Q: What does r2SCAN meta-GGA give for N-doped 4H-SiC (P6₃mc, 3.0×10²¹ cm⁻³, 6.25% of C sites substituted) (neutral dopants periodically arranged on quasi-cubic sites (4 Si neighbors, symmetry 3m), undoped lattice constants from r2SCAN, SOC omitted) (remark: not checked against measurements; another form is close in energy, and other methods may prefer it)?
A: The ΔE$_{VBM}$ (doped minus undoped, host cores aligned) is -0.083 eV, the unfolded spectral weight of the valence band maximum is 92 % and the percentage contribution of nitrogen to the valence band maximum (VBM) is 0.9 %.

Task: estimate the HSE06 on r²SCAN geometries result for In2O3 (Ia-3) with Cl on 4.17% of the O sites (1.9×10²¹ cm⁻³) (periodic array of neutral dopants, at the undoped r2SCAN lattice, no spin-orbit coupling) (remark: not checked against measurements).
Answer: ΔE$_{VBM}$ (doped minus undoped, host cores aligned) -0.064 eV, unfolded spectral weight of the valence band maximum 95 %, percentage contribution of chlorine to the valence band maximum (VBM) 2.0 %, energy shift of the bottom of the conduction band on doping, with the cores of the host atoms lined up -0.188 eV, conduction-band-edge spectral weight after doping 97 % and Cl-projected weight of the conduction-band edge 1.7 %

Task: estimate the r²SCAN on r²SCAN+rVV10 geometries result for 2H-MoSe$_2$ (P63/mmc) with a substitutional Ta_Mo density of 5.0×10²⁰ cm⁻³ (3.12% of the Mo sublattice) (layered crystal in bulk form, neutral dopant superlattice, r2SCAN+rVV10 cell parameters of the undoped host, SOC excluded) (remark: not checked against measurements).
Answer: ΔE$_{VBM}$ (doped minus undoped, host cores aligned) 0.052 eV, unfolded spectral weight of the valence band maximum 96 %, percentage contribution of tantalum to the valence band maximum (VBM) 2.5 %, energy shift of the bottom of the conduction band on doping, with the cores of the host atoms lined up 0.027 eV, conduction-band-edge spectral weight after doping 98 % and Ta-projected weight of the conduction-band edge 0.5 %

Task: estimate the r2SCAN meta-GGA result for GaN (P63mc) with Ge on 1.39% of the N sites (6.1×10²⁰ cm⁻³) (periodic array of neutral dopants, at the undoped r2SCAN lattice, no spin-orbit coupling) (remark: not checked against measurements).
Answer: ΔE$_{VBM}$ (doped minus undoped, host cores aligned) -0.061 eV, unfolded spectral weight of the valence band maximum 76 %, percentage contribution of germanium to the valence band maximum (VBM) 0.7 %, valence band edge spin splitting (minority minus majority) 0.011 eV, energy shift of the bottom of the conduction band on doping, with the cores of the host atoms lined up 0.054 eV and conduction-band-edge spectral weight after doping 96 %